Task: estimate the PBEsol ΔSCF on r²SCAN+rVV10 geometries result for a surface Ti atom (bonded to 5 N, and to C of the adsorbate; level with the adsorbate-free surface's top heavy atom) beside intact adsorbed acetone on clean TiN(100) (coverage = 0.86/nm2) (remark: its lab check passed, but had no case like this).
Answer: binding energy offset of the titanium 2p3/2 photoemission peak from the substrate's own peak 0.11 eV

Task: estimate the LAK on r²SCAN geometries result for an O atom (neighbours Ga at 1.86 Å (which has 4 O), Zn at 2.11 Å (4 O), Zn at 2.13 Å (4 O), In at 2.19 Å (5 O); 2.4 Å from the defect) at an O vacancy holding one H (charge +1; as H on metal; the missing O was bonded to 2 In, 1 Ga and 1 Zn; nearest metals In at 2.1 Å, In at 2.3 Å, Ga at 2.3 Å, Zn at 3.0 Å and Zn at 3.4 Å) in amorphous In-Ga-Zn oxide (In:Ga:Zn = 2:1:3) (remark: such values missed their lab check; a learned potential made the glass).
Answer: ¹⁷O quadrupolar coupling constant C_Q -1.81 MHz and quadrupolar asymmetry parameter η<sub>Q</sub> 0.48

Task: estimate the PBE0-D3(BJ)/SMD//B3LYP-D4 result for the aqueous cleavage of the Si-Si bond of Si(OH)-Si at a corner of a ten-atom cage cut from silicon and capped with H, as on a (111) face (a cluster model of silicon) by water (+3 explicit H2O, pure H2O, associative) (remark: this method missed its lab check).
Answer: activation free energy at 25 °C (largest rise from the reactants or any earlier minimum) 102.5 kJ mol⁻¹ and log10 of the pseudo-first-order Eyring rate constant per bond in s⁻¹ at 25 °C in pure water -5.2

Q: What does transition-state theory on RPBE//r²SCAN+rVV10 give for the reaction SiH3Cl(g) → SiH2Cl* + H* (dissociative adsorption) at neighbouring atoms of two dimers in one row (bare Si and bare Si) on 2×1 reconstruction of the clean Si(001) surface (2.36 nm² surface cell) (remark: r2SCAN+rVV10 missed its lab check on barriers; the path was followed in a higher electronic state)?
A: The log10(rate/s⁻¹) per free site from the gas at 1 Torr, 400 °C is -1.7, the log10(rate/s⁻¹) per free site from the gas at 1 Torr, 600 °C is -0.8, the log10(rate/s⁻¹) per free site from the gas at 1 Torr, 800 °C is -0.2 and the log10(rate/s⁻¹) per free site from the gas at 1 Torr, 1000 °C is 0.3.

Q: What does DFT (r2SCAN) give for V_Al at the (110) APB in IrAl in Pm-3m (1/2[1-11] shift, after a sideways translation away from the ideal geometry)?
A: The relaxation volume far from the fault is -7.2 Å^3.

Q: What does DFT (r2SCAN) give for an In atom (with a share of the trapped electrons; neighbours O at 2.09, 2.13, 2.19 and 2.26 Å; nearest metal Ga at 3.01 Å; 1.82 Å from the defect) at an O vacancy (charge 0; the missing O was bonded to 3 In and 1 Ga; nearest metals Ga at 1.8 Å, In at 1.8 Å, In at 2.2 Å, In at 2.5 Å and Ga at 3.3 Å) in In-Ga-O in the amorphous phase (In:Ga at. ratio 1:1) (remark: a learned potential made the glass)?
A: The s-electron gain inside the atomic sphere vs. the same atom with no defect is 0.09.

Task: estimate the r²SCAN+rVV10 result for tetragonal HfO<sub>2</sub> (P42/nmc) whose cation sites are 12.5% Gd and 6.25% Ce and whose O sites are 3.12% vacant for charge compensation (zero stress, one Hf<sub>26</sub>Gd<sub>4</sub>Ce<sub>2</sub>O<sub>62</sub> special quasirandom structure (SQS)) (remark: not checked against measurements; the tetragonal cell is distorted, and is tetragonal only on average).
Answer: Hill bulk modulus, B<sub>H</sub> 205 GPa and polycrystalline shear modulus in the Hill approximation 75 GPa

Task: estimate the HSE06 on r²SCAN geometries result for a Ga atom (bonded to 4 O; to 5 O without the defect; 3.71 Å from the defect) at an O vacancy holding two H (charge 0; as two H on metals; the missing O was bonded to 3 In and 1 Ga; nearest metals Ga at 1.9 Å, In at 2.3 Å, In at 2.4 Å, In at 2.8 Å and In at 3.6 Å) in low-density amorphous structure of InGaZnO<sub>4</sub> at 5.53 grams per cubic centimetre (remark: such values missed their lab check; a learned potential made the glass; includes a lasting rearrangement of the glass).
Answer: ⁷¹Ga C_Q 14.9 MHz

Task: estimate the hybrid DFT (HSE06) result for N on O's site in amorphous Ga2O3 (at an O site originally bonded to Ga at 1.83 Å, Ga at 1.93 Å, Ga at 1.95 Å) (remark: a learned potential made the glass; not checked against measurements, and a related check on crystals missed; a single hole may be bound too weakly; one site in one model).
Answer: trap depth E<sub>c</sub> − E<sub>t</sub> (+/0) 1.41 eV, trap depth E<sub>c</sub> − E<sub>t</sub> (0/-) 1.84 eV, trap level E<sub>t</sub> − E<sub>v</sub> (+/0) 2.26 eV and trap level E<sub>t</sub> − E<sub>v</sub> (0/-) 1.82 eV

Q: What does r²SCAN+rVV10//rev-vdW-DF2 give for the dissociation of adsorbed CH<sub>2</sub>CC into adsorbed CHCC and H on Cu(111) (remark: not checked against measurements)?
A: The surface reaction energy ΔE, each adsorbate in its own cell is 0.65 eV.

Q: What does hybrid DFT (HSE06) give for a Va<sub>N</sub> center in c-BN (charge 0, spin 1/2, about D2d symmetry, nucleus: N with 4 B at 1.53 to 1.56 Å, 1.53 Å from the atom with the most spin, mean of 8 alike)?
A: The principal component of A(¹⁴N) with the smallest absolute value is 5.30 MHz, the nitrogen-14 hyperfine interaction tensor eigenvalue with the middle absolute value is 5.35 MHz, the ¹⁴N HFC tensor principal value of greatest magnitude is 8.13 MHz and the core-polarization correction to the ¹⁴N Fermi-contact hyperfine coupling is -0.47 MHz.

Task: estimate the r²SCAN with spin–orbit coupling result for MnP-type PdGe in Pnma (after r2SCAN structural relaxation, unit cell with b < a < c).
Answer: ballistic conductance per unit area across the (111) plane 0.511 ×10¹⁵ S/m²

Task: estimate the r²SCAN+rVV10 result for a loss peak (mostly the O-H stretch of OH bonded to two Al; the higher in wavenumber of 2 such) in the infrared difference spectrum (after less before, reacting groups only, field normal to the surface, 20 cm-1 line width) of the step O-H* + SiMe3(NMe2) → O-SiMe3* + HNMe2 on hydroxylated α-Al<sub>2</sub>O<sub>3</sub>(0001) surface with 15.3 bridging OH groups per nm² (cell area 1.4 nm²) (remark: such values missed their lab check in r2SCAN+rVV10; the product may have lower forms).
Answer: ν̃_harm 3864 1/cm

Task: estimate the r²SCAN+rVV10//rev-vdW-DF2 result for CH<sub>3</sub>CHCHC(a) → CH<sub>2</sub>CHCHC(a) + H(a) on CoSi(100)-Co/Si (remark: the same calculation in rev-vdW-DF2 missed its lab check; the slab's lower magnetic state isn't used).
Answer: E<sub>a</sub> from the adsorbed reactant 1.00 eV

Q: What does ωB97M-V//r²SCAN+rVV10 give for NF<sub>3</sub> on hydroxylated bixbyite Y<sub>2</sub>O<sub>3</sub>(111) with 3.1 bridging OH per nm² (0.52 intact molecules per nm²) (remark: not checked against measurements; at best metastable, as a reacted form is lower in r2SCAN+rVV10)?
A: The E<sub>ads</sub> (negative for stable adsorption) is -0.41 eV.

Q: What does LAK on r²SCAN geometries give for an O atom (bonded to 2 In and 1 Zn; 3.20 Å from the defect) at an O vacancy (charge 0; the missing O was bonded to 2 In and 2 Zn; nearest metals Zn at 1.7 Å, In at 1.7 Å, In at 2.3 Å, Zn at 3.0 Å and Ga at 3.5 Å) in amorphous In-Ga-Zn oxide (In:Ga:Zn = 1:1:2) (remark: such values missed their lab check; a learned potential made the glass; the structure isn't a minimum in HSE06)?
A: The ¹⁷O quadrupolar coupling constant C_Q is 5.18 MHz.

Q: What does rev-vdW-DF2//r²SCAN+rVV10 give for the reaction O-[C3H9Si]* + Ta(NtBu)(NMe2)3 → O-Ta(NtBu)(NMe2)2* + [C3H9Si]NMe2 (Ta(NtBu)(NMe2)3 = (tert-butylimido)tris(dimethylamido)tantalum) at a full inhibitor layer of (dimethylamino)trimethylsilane (bound by SiMe3(NMe2) + H* → SiC3H9* + C2H7N; 0.7 per nm²) on methylated amorphous SiO<sub>2</sub> as a model for SiOCH, with 2.8 Si–CH<sub>3</sub> nm⁻² and 1.4 OH nm⁻² (1.45 nm² supercell) (remark: not checked against measurements; from a constrained structure, not a true saddle; one patch of a glass that a learned potential made; the slab may have a lower form)?
A: The transition-state energy relative to the separated reactants is 1.06 eV and the reaction barrier from the adsorbed state is 1.92 eV.

Q: What does rev-vdW-DF2 with HSE06 band edges give for an Er<sub>Sb</sub> center in orthorhombic Sb<sub>2</sub>Se<sub>3</sub> in Pnma (Wyckoff position 4c, 6-fold coordinated by Se, mean distance 2.95 Å, elemental reservoirs) (remark: the guest's 4f shell is frozen; not checked against measurements)?
A: The E<sub>form</sub> (E<sub>F</sub> at midgap) is -3.77 eV and the most stable charge state with the Fermi level at midgap is 0.00 e.

Task: estimate the hybrid DFT (HSE06) result for a vacancy of As next to interstitial H in zinc-blende GaAs in F-43m (charge +1, spin 1/2, about Cs symmetry, nucleus: Ga with 4 As at 2.45 to 2.46 Å, 4.08 Å from the atom with the most spin) (remark: this charge is never the stable one; the isotropic part lacks core polarization).
Answer: ⁶⁹Ga A-tensor eigenvalue of least magnitude 100 MHz, middle principal value of A(⁶⁹Ga) by magnitude 102 MHz and ⁶⁹Ga A-tensor eigenvalue of largest magnitude 121 MHz

Task: estimate the PBEsol + Boltzmann transport with a constant relaxation time result for Ba<sub>3</sub>Ge<sub>5</sub> in Cmcm (after r2SCAN structural relaxation, unit cell with b < a < c) (remark: the same calculation in r2SCAN missed its lab check on Hall coefficients for a constant mean free path; a component's sign depends on the scattering that is assumed).
Answer: ordinary Hall coefficient R<sub>0</sub> at 295 K in a weak field parallel to a (negative for electron-like carriers) 10.3 ×10⁻¹⁰ m³/C, weak-field ordinary Hall coefficient at 295 K with the magnetic field along the b axis 9.53 ×10⁻¹⁰ m³/C, R<sub>H</sub> (ordinary, B → 0, B ∥ c, T = 295 K, negative if electron-like) 3.49 ×10⁻¹⁰ m³/C and direction-averaged ordinary low-field Hall coefficient R<sub>H</sub> at 295 K (negative for electrons) 7.77 ×10⁻¹⁰ m³/C

Task: estimate the RPBE//rev-vdW-DF2 result for the reaction cyclo[C(CH(CH3)2)CH2CH2CH(CH3)CH2CH2]* → cyclo[C(CH(CH3)2)CH2CH2CH(CH3)CH2CH]* + H* on Ru(10-11).
Answer: E<sub>a</sub> from the adsorbed reactant 0.18 eV

Task: estimate the r²SCAN+rVV10 result for a 5-atom Mo cluster on Ag(111) (lowest flat-lying form).
Answer: shortest Mo-Mo bond length in the cluster 2.15 Å, closest contact with a surface Ag atom 2.77 Å, net atomic charge summed over the cluster, Bader method 1.05 e, net Hirshfeld spin moment of the cluster 3.3 Bohr magnetons and energy to detach the cluster from the support with its shape held frozen (positive if bound) 7.69 eV

Task: estimate the ωB97X-D3(BJ) result for gaseous GaMe2(NCO)⁺ (doublet, cation of: (isocyanato)dimethylgallium).
Answer: ZPVE 2.280 eV

Q: What does one-shot HSE06 on r²SCAN+rVV10 orbitals and geometries give for a free-standing (-111) slab of monoclinic (P21/c) HfO<sub>2</sub> with 6 cation layers (Gd-doped in the first subsurface cation layer, 2 Gd on Hf sites and 1 oxygen vacancy per 44 Å², unpassivated) (remark: not checked against measurements; the k-mesh can miss a band edge; 4f levels left out)?
A: The vacuum level on the side nearer the dopants minus the valence band edge energy is 7.10 eV, the ionization energy I of the face farther from the dopants is 7.11 eV, the E<sub>EA</sub> at the dopant-side face is 2.08 eV, the E<sub>EA</sub> at the face opposite the dopant side is 2.09 eV and the theoretical bandgap (counting any surface states) is 5.02 eV.

Task: estimate the CCSD(T)//ωB97X-D3(BJ) result for the reaction AlCl3(g) + SiH3N(CH3)2(g) → Al(N(CH3)2)Cl2(g) + SiH3Cl(g) (ligand exchange) (remark: not checked against measurements).
Answer: 298 K reaction enthalpy 11.1 kJ mol⁻¹

Task: estimate the rev-vdW-DF2 on r²SCAN+rVV10 geometries result for single Ag adatom on a free-standing pristine 1T-HfS<sub>2</sub> monolayer (remark: the same calculation in r2SCAN+rVV10 missed its lab check; may not be converged).
Answer: saddle-point energy for passing through, measured from the free-atom limit 1.80 eV

Task: estimate the B2GP-PLYP-D3(BJ)//ωB97X-D3(BJ) result for gaseous Si(vinyl) (name: vinylsilicon) (remark: not checked against measurements).
Answer: ionization energy without geometry relaxation 6.90 eV, IP_ad 6.73 eV, vertical electron affinity (VEA) 1.00 eV, adiabatic EA 1.04 eV and VDE (anion) 1.06 eV

Task: estimate the r²SCAN+rVV10//rev-vdW-DF2 result for an adlayer of fluorine atoms on the Si/Ti-terminated (131) facet of TiSi<sub>2</sub> in the C54 structure (unit cell with a < b < c) (surface cell area 1.11 nm²) (remark: not checked against measurements; the surface itself rearranges; lies above a mixture of thinner and denser layers in rev-vdW-DF2).
Answer: average formation energy per adsorbate with respect to F<sub>2</sub> gas, 14.5 adsorbates/nm² -4.02 eV

Task: estimate the ωB97M-V/SMD//B3LYP-D4 result for aqueous-phase rupture of the Ti–N linkage in Ti(OH)<sub>3</sub>-NHTi(OH)<sub>3</sub>, a molecular model of surface-oxidised titanium nitride, by H<sub>2</sub>O<sub>2</sub> whose O–O bond stays unbroken (3 additional explicit H₂O, etchant at 1 mol L⁻¹, path starting with binding of the new group at the metal center) (remark: this method missed its lab check; the change with temperature is unreliable; the metal has fewer neighbors than in many solids, so may react far more easily than its film; the metal may hold too few waters; ωB97M-V's barriers on metals are below measured ones; forms with a further bridge, which can be much lower, were left out).
Answer: activation free energy at 80 °C (largest rise from the reactants or any earlier minimum) 49.7 kJ mol⁻¹ and log10 of the reaction rate per bond in 1/s from the Eyring equation at 80 °C with 1 M etchant 5.5

Task: estimate the PBEsol ΔSCF on r²SCAN+rVV10 geometries result for a surface N atom (bonded to H and 3 Ta; level with the surface's top heavy atom; one of 12 alike) of θ-TaN(0001), with a full layer of NH in the places of the next N (remark: its lab check passed, but had no case like this; an idealized termination; the slab is probably too thin, so it may be 0.4 eV off).
Answer: binding energy E<sub>b</sub> of the nitrogen 1s level with respect to the Fermi energy after calibration to one experimental line 396.64 eV and binding energy offset of the nitrogen 1s photoemission peak from the substrate's own peak -1.58 eV

Q: What does r²SCAN+rVV10 give for a free-standing (010) film of 6 cation layers cut from monoclinic (P21/c) ZrO2 (at -1.5% biaxial strain, bare) (remark: not checked against measurements; the k-mesh can miss a band edge)?
A: The average ionization potential of the two surfaces is 8.27 eV, the electron affinity χ (two-surface average) is 4.25 eV and the theoretical bandgap (counting any surface states) is 4.02 eV.

Task: estimate the harmonic transition-state theory on optB88-vdW//rev-vdW-DF2 result for the ring → chain transition of a C6 cluster adsorbed on the silicon-terminated (10-12) face of TaSi<sub>2</sub> (chain-C6: a chain of bare carbon atoms, ring-C6: a ring of bare carbon atoms) (remark: the same calculation in rev-vdW-DF2 missed its lab check on barriers; the surface itself rearranges).
Answer: log10(k<sub>f</sub>/s⁻¹) at 200 °C 6.9, log10(k<sub>f</sub>/s⁻¹) at 300 °C 8.1, log10(k<sub>f</sub>/s⁻¹) at 400 °C 8.9 and log10(k<sub>rev</sub>/s⁻¹) at 300 °C -1.3